DFT results

Q: What does r²SCAN with semicore states give for an In atom (bonded to 5 O at 2.01 to 2.27 Å) in a-InGaZnO (In:Ga:Zn = 2:1:1) (undefected host, quenched structure no. 5) (remark: such values missed their lab check, which had only other elements; a learned potential made the glass)?
A: The ¹¹⁵In nuclear quadrupole coupling constant (C_Q) is -325 MHz.

Task: estimate the DFT (r2SCAN) result for an In atom (bonded to 5 O; 3.55 Å from the defect) at interstitial H (charge -1; as H on metal; nearest metals Ga at 1.6 Å, Ga at 2.1 Å, Ga at 3.1 Å, In at 3.2 Å and In at 3.2 Å) in a-InGaZnO (In:Ga:Zn = 3:1:1) (remark: such values missed their lab check, which had only other elements; a learned potential made the glass; usually not the lowest form at this charge).
Answer: ¹¹⁵In nuclear quadrupole coupling constant (C_Q) -194 MHz and EFG asymmetry parameter η 0.86

Q: What does DFT (r2SCAN) give for an In atom (bonded to 6 O; 2.25 Å from the defect) at an O vacancy (charge 0; the missing O was bonded to 1 In, 1 Ga and 2 Zn; nearest metals Ga at 1.5 Å, Zn at 1.8 Å, In at 2.3 Å, Zn at 2.6 Å and Ga at 3.4 Å) in a-InGaZnO₄ obtained at a quenching rate of 270 K ps⁻¹ (remark: such values missed their lab check, which had only other elements; a learned potential made the glass; the structure isn't a minimum in HSE06; includes a lasting rearrangement of the glass)?
A: The ¹¹⁵In nuclear quadrupole coupling constant (C_Q) is 357 MHz and the EFG asymmetry parameter η is 0.84.

Task: estimate the DFT (r2SCAN) result for an In atom (with a share of the trapped electrons; neighbours O at 2.16, 2.19, 2.30, 2.56 and 2.57 Å; nearest metal Zn at 2.77 Å; 2.01 Å from the defect) at an O vacancy (charge 0; the missing O was bonded to 2 In and 2 Zn; nearest metals Zn at 1.7 Å, In at 2.0 Å, In at 2.1 Å, Zn at 2.4 Å and In at 3.2 Å) in amorphous In-Ga-Zn oxide (In:Ga:Zn = 1:1:2) (remark: such values missed their lab check, which had only other elements; a learned potential made the glass).
Answer: ¹¹⁵In nuclear quadrupole coupling constant (C_Q) -296 MHz and EFG asymmetry parameter η 0.57

Task: estimate the HSE06 on r²SCAN geometries result for an In atom (bonded to 6 O; 3.47 Å from the defect) at interstitial H (charge -1; as a hydroxyl; nearest metals In at 2.6 Å, In at 2.8 Å, Zn at 2.8 Å, In at 2.9 Å and Zn at 3.0 Å) in amorphous In-Ga-Zn oxide (In:Ga:Zn = 4:2:3) (remark: such values missed their lab check, which had only other elements; a learned potential made the glass; it may ionize in a larger cell; metals trap two of the electrons, and in HSE06 such forms are almost never as stable as charge +1).
Answer: ¹¹⁵In nuclear quadrupole coupling constant (C_Q) -207 MHz

Task: estimate the HSE06 on r²SCAN geometries result for an In atom (bonded to 6 O; 3.78 Å from the defect) at an O vacancy holding one H (charge -1; as H on metal; the missing O was bonded to 3 In and 1 Ga; nearest metals In at 2.0 Å, Ga at 2.1 Å, In at 2.5 Å, In at 3.3 Å and In at 3.6 Å) in amorphous indium gallium oxide with an atomic In:Ga ratio of 3:1 (remark: such values missed their lab check, which had only other elements; a learned potential made the glass; it may ionize in a larger cell; metals trap two of the electrons, and in HSE06 such forms are almost never as stable as charge +1; includes a lasting rearrangement of the glass).
Answer: ¹¹⁵In nuclear quadrupole coupling constant (C_Q) 80 MHz

Task: estimate the LAK on r²SCAN geometries result for an In atom (bonded to 5 O; 3.33 Å from the defect) at interstitial H (charge +1; as a hydroxyl; nearest metals Zn at 2.5 Å, Zn at 2.5 Å, In at 2.8 Å, In at 2.9 Å and In at 3.1 Å) in amorphous indium zinc oxide with an atomic In:Zn ratio of 1:1 (remark: such values missed their lab check, which had only other elements; a learned potential made the glass).
Answer: ¹¹⁵In nuclear quadrupole coupling constant (C_Q) 171 MHz

Q: What does DFT (r2SCAN) give for an In atom (bonded to 6 O; 2.59 Å from the defect) at interstitial H (charge -1; as a hydroxyl; nearest metals In at 2.6 Å, In at 2.6 Å, Zn at 2.7 Å, In at 2.8 Å and In at 2.8 Å) in a-InGaZnO (In:Ga:Zn = 4:1:1) (remark: such values missed their lab check, which had only other elements; a learned potential made the glass; metals trap two of the electrons, and in HSE06 such forms are almost never as stable as charge +1)?
A: The ¹¹⁵In nuclear quadrupole coupling constant (C_Q) is 161 MHz and the EFG asymmetry parameter η is 0.48.

Task: estimate the HSE06 on r²SCAN geometries result for an In atom (bonded to 5 O; 3.19 Å from the defect) at an O vacancy holding two H (charge +2; as one H on metal and a hydroxyl; the missing O was bonded to 1 Ga and 2 Zn; nearest metals Ga at 1.8 Å, Zn at 1.9 Å, Zn at 2.9 Å, Ga at 3.3 Å and Zn at 3.4 Å) in a-InGaZnO (In:Ga:Zn = 1:1:4) (remark: such values missed their lab check, which had only other elements; a learned potential made the glass).
Answer: ¹¹⁵In nuclear quadrupole coupling constant (C_Q) -260 MHz

Q: What does LAK on r²SCAN geometries give for an In atom (bonded to 6 O; 3.51 Å from the defect) at interstitial H (charge +1; as a hydroxyl; nearest metals In at 2.6 Å, In at 2.6 Å, In at 2.9 Å, In at 3.0 Å and In at 3.2 Å) in In₂O₃ in the amorphous phase (remark: such values missed their lab check, which had only other elements; a learned potential made the glass)?
A: The ¹¹⁵In nuclear quadrupole coupling constant (C_Q) is -134 MHz.

Task: estimate the DFT (r2SCAN) result for an In atom (bonded to 5 O and 1 H; to 6 O without the defect; 1.89 Å from the defect) at an O vacancy holding one H (charge +1; as H on metal; the missing O was bonded to 1 In, 1 Ga and 2 Zn; nearest metals Zn at 1.9 Å, In at 2.0 Å, Ga at 2.9 Å, Zn at 3.5 Å and Zn at 3.6 Å) in amorphous In-Ga-Zn oxide (In:Ga:Zn = 5:1:6) (remark: such values missed their lab check, which had only other elements; a learned potential made the glass; includes a lasting rearrangement of the glass).
Answer: ¹¹⁵In nuclear quadrupole coupling constant (C_Q) -99 MHz and EFG asymmetry parameter η 0.87

Q: What does r²SCAN with semicore states give for an In atom (bonded to 5 O at 2.05 to 2.15 Å) in a-InGaZnO (In:Ga:Zn = 1:2:1) (undefected host, quenched structure no. 1) (remark: such values missed their lab check, which had only other elements; a learned potential made the glass)?
A: The ¹¹⁵In nuclear quadrupole coupling constant (C_Q) is 81 MHz.